Computed values

Crystal & Space group & System & Theory & Result \\
\hline
Ni3Pt2Co3 & P-4m2 & ε_biax = -1% in the (001) plane & GGA-PBEsol & total magnetic moment per atom 1.0 μB/atom \\
MnFeO3 & R3c & at 3 GPa & r²SCAN & DOS within ~0.2 eV of EF 0.559 states/eV per atom; spin polarisation near the Fermi level -31.50 %; largest atomic spin magnetic moment 3.956 μB \\
Ta3ZrN4 & R-3m & under 2 GPa & GGA-PBE & volume 11 Å3/atom \\
ZnMg2O3 & P-6m2 & ε_biax = +1% in the (0001) plane & GGA-PBE & direction-averaged hole mass mh (harmonic mean) 1.793 m_0; energy relative to the unstrained structure 1.420 meV/atom; average in-plane normal stress (+ tensile, − compressive) 2.094 GPa \\